[PBE0-D3(BJ)] the gas-phase reaction BEt → B + Et: B-C distance to the leaving ligand in the reactant = 1.533 Å, total Wiberg-Mayer bond order to the leaving ligand = 1.13, relaxed force constant of the bond that breaks = 372 N/m, Bader charge on the leaving ligand in the reactant = -0.73 e, electronic dissociation energy to unrelaxed fragments = 402 kJ/mol
[PBE0-D3(BJ)] the gas-phase reaction B(iPr)Cl2 → BCl2 + iPr: B-C distance to the leaving ligand in the reactant = 1.562 Å, total Wiberg-Mayer bond order to the leaving ligand = 0.98, relaxed force constant of the bond that breaks = 370 N/m, Bader charge on the leaving ligand in the reactant = -0.59 e, electronic dissociation energy to unrelaxed fragments = 457 kJ/mol
[PBE0-D3(BJ)] gas-phase reaction BMe2(acac) → BMe(acac) + Me, acac: acetylacetonato: B-C distance to the leaving ligand in the reactant = 1.600 Å, total Wiberg-Mayer bond order to the leaving ligand = 0.95, relaxed force constant of the bond that breaks = 328 N/m, Bader charge on the leaving ligand in the reactant = -0.67 e, electronic dissociation energy to unrelaxed fragments = 470 kJ/mol
[PBE0-D3(BJ)] the gas-phase reaction BPhCl2 → BCl2 + Ph: B-C distance to the leaving ligand in the reactant = 1.540 Å, total Wiberg-Mayer bond order to the leaving ligand = 1.05, relaxed force constant of the bond that breaks = 420 N/m, Bader charge on the leaving ligand in the reactant = -0.62 e, electronic dissociation energy to unrelaxed fragments = 519 kJ/mol
[PBE0-D3(BJ)] gas-phase reaction B(CF3)3 → B(CF3)2 + CF3: B-C distance to the leaving ligand in the reactant = 1.604 Å, total Wiberg-Mayer bond order to the leaving ligand = 0.92, relaxed force constant of the bond that breaks = 348 N/m, Bader charge on the leaving ligand in the reactant = -0.66 e, electronic dissociation energy to unrelaxed fragments = 426 kJ/mol
[PBE0-D3(BJ)] gas-phase reaction BH2(tBu) → BH2 + tBu: B-C distance to the leaving ligand in the reactant = 1.555 Å, total Wiberg-Mayer bond order to the leaving ligand = 1.00, relaxed force constant of the bond that breaks = 362 N/m, Bader charge on the leaving ligand in the reactant = -0.64 e, electronic dissociation energy to unrelaxed fragments = 447 kJ/mol
[PBE0-D3(BJ)] gas-phase reaction BMe2(CH2tBu) → BMe2 + CH2tBu: B-C distance to the leaving ligand in the reactant = 1.574 Å, total Wiberg-Mayer bond order to the leaving ligand = 1.02, relaxed force constant of the bond that breaks = 353 N/m, Bader charge on the leaving ligand in the reactant = -0.66 e, electronic dissociation energy to unrelaxed fragments = 471 kJ/mol
[PBE0-D3(BJ)] gas-phase reaction BMe2(nPr) → BMe2 + nPr: B-C distance to the leaving ligand in the reactant = 1.571 Å, total Wiberg-Mayer bond order to the leaving ligand = 1.01, relaxed force constant of the bond that breaks = 360 N/m, Bader charge on the leaving ligand in the reactant = -0.66 e, electronic dissociation energy to unrelaxed fragments = 470 kJ/mol
[PBE0-D3(BJ)] gas-phase reaction BF3(C2H4) → BF3 + C2H4 (remark: a ligand is only loosely held): B-C distance to the leaving ligand in the reactant = 3.020 Å, total Wiberg-Mayer bond order to the leaving ligand = 0.05, Bader charge on the leaving ligand in the reactant = 0.03 e, electronic dissociation energy to unrelaxed fragments = 17 kJ/mol
[PBE0-D3(BJ)] the gas-phase reaction BMe2(iPr) → BMe2 + iPr: B-C distance to the leaving ligand in the reactant = 1.578 Å, total Wiberg-Mayer bond order to the leaving ligand = 0.97, relaxed force constant of the bond that breaks = 347 N/m, Bader charge on the leaving ligand in the reactant = -0.66 e, electronic dissociation energy to unrelaxed fragments = 448 kJ/mol